Calculated properties

DFT-HSE06 gives Hf on Si's site next to S on O's site in alpha-quartz SiO2 (P3221) (charge +3, spin 1/2, about C1 symmetry, nucleus: Hf with 6 O at 1.89 to 2.56 Å, part of the defect, 3.84 Å from the atom with the most spin) (remark: the isotropic part lacks core polarization) an A_iso(¹⁷⁷Hf) of -0.90 MHz and a dipolar ¹⁷⁷Hf hyperfine coupling constant T (A∥ = a_iso + 2T) of 0.19 MHz.